First-principles data

BaPtP [P213]; r²SCAN; volume 24 Å³/atom
rhombohedral ErOF; r²SCAN; volume 13 Å³/atom